Crystal & Symmetry & System & Functional & Remark & Result \\
\hline
NbRuIrCo & Pmmm & - & PBEsol & - & softest optical mode frequency at q = 0 (negative if unstable) 145.8 cm⁻¹ \\
Nb2AsP & Imm2 & - & SevenNet-0 (machine-learned potential) & - & softest optical mode frequency at q = 0 (negative if unstable) 117.6 cm⁻¹ \\
RuRh2Al3 & P4/mmm & - & r²SCAN & - & softest optical mode frequency at q = 0 (negative if unstable) 122.1 cm⁻¹ \\
CuBrCl & P2_1/m & on the lattice of AgBrCl & rVV10 & - & softest optical mode frequency at q = 0 (negative if unstable) 38.37 cm⁻¹ \\
IrPd & P-6m2 & - & PET-OMat-S (machine-learned potential) & - & softest optical mode frequency at q = 0 (negative if unstable) 96.76 cm⁻¹ \\
LaAuZnP2 & P3m1 & on the lattice of LaAuZnAs2 & r²SCAN & - & softest optical mode frequency at q = 0 (negative if unstable) 54.36 cm⁻¹ \\
Ba2ScTaO6 & Fm-3m & on the lattice of Ba2FeTaO6 & r²SCAN & - & softest optical mode frequency at q = 0 (negative if unstable) 107.8 cm⁻¹ \\
Pb3CdTe4 & Pmmm & - & GFN1-xTB (tight binding) & - & softest optical mode frequency at q = 0 (negative if unstable) 26.65 cm⁻¹ \\
MoCoP & P-62m & - & MACE-MPA-0 (machine-learned potential) & - & softest optical mode frequency at q = 0 (negative if unstable) 114.0 cm⁻¹ \\
AlB2N3 & Cmc21 & +1% biaxial strain in the (001) plane & r²SCAN & - & softest optical mode frequency at q = 0 (negative if unstable) 222.8 cm⁻¹; lattice thermal conductivity (κxx + κyy + κzz)/3 at room temperature 98.02 W/mK; direction-averaged lattice contribution to the thermal conductivity at room temperature with every element isotopically pure 102.5 W/mK \\
VHfCN & P4/nmm & - & MACE-MPA-0 (machine-learned potential) & - & softest optical mode frequency at q = 0 (negative if unstable) 93.56 cm⁻¹ \\
Zn3S2Te & I-4m2 & -1.5% uniaxial strain along [001] & PBEsol & - & softest optical mode frequency at q = 0 (negative if unstable) 61.92 cm⁻¹; lattice thermal conductivity (κxx + κyy + κzz)/3 at room temperature 12.16 W/mK; phonon thermal conductivity κph in the plane normal to c at room temperature 14.00 W/mK; direction-averaged lattice contribution to the thermal conductivity at room temperature with every element isotopically pure 12.82 W/mK \\
boron trichloride & P6_3/m & at 3 GPa & rVV10 & - & softest optical mode frequency at q = 0 (negative if unstable) 68.07 cm⁻¹ \\
AuBiIn & F-43m & - & LDA & - & softest optical mode frequency at q = 0 (negative if unstable) 92.26 cm⁻¹ \\
ZrPt3S8 & P-3m1 & - & BEEF-vdW & doubtful: it relaxed to a cell whose proportions differ from the given one's by over 8% & softest optical mode frequency at q = 0 (negative if unstable) -114.1 cm⁻¹ \\
BNbO4 & I-4 & - & HSE06 & - & softest optical mode frequency at q = 0 (negative if unstable) 32.33 cm⁻¹ \\